With scalar-relativistic LDA, we obtain for a free pair of neutral magnesium and tantalum atoms (lowest-energy state found, zero impact parameter, as a function of c.m. collision energy) (remark: not checked against measurements) a distance of closest approach (at 300 eV) of 0.756 Å, a distance of closest approach (at 1000 eV) of 0.537 Å and a distance of closest approach (at 3000 eV) of 0.3709 Å.

With RPBE ΔSCF on r2SCAN+rVV10 geometries, we obtain for a C atom (bonded to 2 H, and to 3 Cu of the surface) of intact adsorbed CH2 on clean Cu(111) (coverage 1.14 × 10¹⁴ cm⁻²) (remark: not checked against measurements) a core-level C 1s binding-energy shift (relative to C bonded to 4 H in gaseous CH4, after adding the adsorbate-free surface's work function) of -3.51 eV.

Calculations on the etch step (*O)Si(OH)3 + H2O(g) + H2O(g) → *OH + H2O(g) + Si(OH)4(g) (H2O breaking the last Si-O back bond, with a second H2O as the proton's relay; once the site has reacted with 1 H2O) on α-quartz SiO2(0001) with 9.7 geminal silanols per nm² (1.44 nm² cell) with RPBE//r2SCAN+rVV10 (remark: r2SCAN+rVV10 missed its lab check on barriers; a better way to the gas may need less; a higher saddle may lie on the way) yield an overall barrier (largest rise from any state to a later one, desorption included) of 2.77 eV.

Calculations on a H-on-N substitution (H_N) in orthorhombic silicon carbodiimide nitride in Aea2, orthorhombic (site 8b, first coordination shell 1 × C, average site–C distance 1.21 Å) with r2SCAN with HSE06 band edges (remark: such peaks were too low in GaN) yield an emission peak if radiative (electron capture at charge +2) of 2.35 eV.

With r²SCAN, we obtain for interstitial H in CaF2 in Fm-3m (charge +1) (remark: such values missed their lab check, which had only other elements) an initial-state F 1s binding-energy shift from the perfect crystal (mean over 2 atoms 1.1 Å from the defect's centre) of 2.58 eV, an initial-state Ca 2p binding-energy shift from the perfect crystal (mean over 2 atoms 2.3 Å from the defect's centre) of 0.74 eV, an initial-state F 1s binding-energy shift from the perfect crystal (mean over 8 atoms 3.0 Å from the defect's centre) of 0.60 eV, an initial-state Ca 2p binding-energy shift from the perfect crystal (mean over 3 atoms 3.4 Å from the defect's centre) of 0.61 eV and an initial-state F 1s binding-energy shift from the perfect crystal (mean over 4 atoms 4.2 Å from the defect's centre) of 0.69 eV.

Calculations on a Ni-on-Hf substitution (Ni_Hf) in m-hafnia (charge -2, spin 1, about C1 symmetry, nucleus: Hf with 7 O at 1.97 to 2.28 Å, 3.78 Å from the atom with the most spin) with HSE yield a net spin on the atom (in its Voronoi cell) of 0.004 electrons and a net d spin on the atom (in its PAW sphere) of 0.004 electrons.

Calculations on the reaction chain-C6* → CCCC* + C2* on Ni/Si-terminated NiSi(111) (chain-C6: a chain of bare carbon atoms) with rev-vdW-DF2 (remark: this method missed its lab check; the surface itself rearranges; the saddle has no imaginary mode on a rigid slab; the barrier may be too low, as DFT didn't follow the whole path) yield an activation barrier from the adsorbed reactant of 1.28 eV.

Calculations on the ligand transfer F* + AlCl(CH3)2 → CH3* + AlFCl(CH3), which hands CH3 to a top Sc atom (originally bonded to 5 F) on five-coordinate site of ScF3(100) (simulation cell with a 1.62 nm² cross-section parallel to the surface) with HSE06-D3(BJ)//r2SCAN+rVV10 (remark: not checked against measurements) yield an adsorption energy before reaction (negative if bound) of -2.24 eV, a reaction energy (from the separated reactants to the adsorbed products, before desorption) of -1.62 eV and a reaction energy (from the separated reactants to the separated products, in the surface's lowest form found) of 1.05 eV.